Crystal & Case & Method & Remark & Result \\
\hline
amorphous In-Ga-Zn-O (In:Ga:Zn = 5:1:3) & O atom (bonded to 3 In and 1 Zn at 1.91 to 2.17 Å), defect-free, melt-quenched sample 1 & LAK on r²SCAN geometries & such values missed their lab check; a learned potential made the glass & ¹⁷O NMR quadrupolar coupling parameter C_Q -2.31 MHz \\
amorphous InGaZnO4 (cooled at 3 K/ps) & O atom (bonded to 3 In and 1 Ga; 3.98 Å from the defect) at an O vacancy (charge +2; the missing O was bonded to 3 In; nearest metals In at 1.9 Å, In at 2.3 Å, In at 2.3 Å, Ga at 3.0 Å and Ga at 3.5 Å) & DFT-r2SCAN & such values missed their lab check; a learned potential made the glass; the sign means little, as η is near 1 & ¹⁷O NMR quadrupolar coupling parameter C_Q -1.88 MHz; EFG asymmetry parameter η 0.97 \\
amorphous In-Zn mixed oxide with a molar In-to-Zn ratio of 1:3 & O atom (bonded to 2 In and 2 Zn; 3.20 Å from the defect) at an O vacancy (charge +2; the missing O was bonded to 2 In and 1 Zn; nearest metals In at 2.3 Å, Zn at 2.3 Å, In at 2.7 Å, Zn at 2.8 Å and Zn at 2.9 Å) & DFT-r2SCAN & such values missed their lab check; a learned potential made the glass & ¹⁷O NMR quadrupolar coupling parameter C_Q 2.08 MHz; EFG asymmetry parameter η 0.46 \\
amorphous In-Ga mixed oxide with a molar In-to-Ga ratio of 1:5 & O atom (bonded to 2 In and 2 Ga; 3.94 Å from the defect) at interstitial H (charge +1; as a hydroxyl; nearest metals In at 2.4 Å, Ga at 2.5 Å, In at 2.6 Å, Ga at 3.0 Å and Ga at 3.4 Å) & HSE06 on r²SCAN geometries & such values missed their lab check; a learned potential made the glass & ¹⁷O NMR quadrupolar coupling parameter C_Q -1.80 MHz \\
amorphous In-Ga-Zn-O (In:Ga:Zn = 1:1:2) & O atom (bonded to 2 Ga and 1 Zn; 3.51 Å from the defect) at interstitial H (charge -1; as H on metal; nearest metals Zn at 1.8 Å, In at 1.9 Å, Zn at 2.9 Å, Ga at 3.0 Å and Zn at 3.2 Å) & DFT-r2SCAN & such values missed their lab check; a learned potential made the glass; usually not the lowest form at this charge & ¹⁷O NMR quadrupolar coupling parameter C_Q 4.01 MHz; EFG asymmetry parameter η 0.07 \\
amorphous In-Ga-Zn-O (In:Ga:Zn = 2:1:3) & O atom (bonded to 2 In and 2 Zn at 2.02 to 2.22 Å), defect-free, melt-quenched sample 1 & r²SCAN with semicore states & such values missed their lab check; a learned potential made the glass & ¹⁷O NMR quadrupolar coupling parameter C_Q 3.03 MHz \\
amorphous In-Ga-Zn-O (In:Ga:Zn = 4:2:3) & O atom (bonded to 1 In, 1 Ga and 1 Zn; 2.88 Å from the defect) at an O vacancy holding one H (charge +1; as H on metal; the missing O was bonded to 1 In, 1 Ga and 2 Zn; nearest metals Ga at 1.7 Å, Zn at 2.1 Å, In at 2.5 Å, Zn at 2.8 Å and Zn at 3.5 Å) & DFT-r2SCAN & such values missed their lab check; a learned potential made the glass & ¹⁷O NMR quadrupolar coupling parameter C_Q 5.81 MHz; EFG asymmetry parameter η 0.39 \\
amorphous In-Ga-Zn oxide (In:Ga:Zn = 1:4:1) & O atom (bonded to 1 In and 2 Ga; 3.04 Å from the defect) at interstitial H (charge -1; as a hydroxyl; nearest metals Ga at 2.4 Å, Zn at 2.6 Å, In at 2.8 Å, In at 2.9 Å and Ga at 3.2 Å) & DFT-r2SCAN & such values missed their lab check; a learned potential made the glass; metals trap two of the electrons, and in HSE06 such forms are almost never as stable as charge +1 & ¹⁷O NMR quadrupolar coupling parameter C_Q 5.70 MHz; EFG asymmetry parameter η 0.18 \\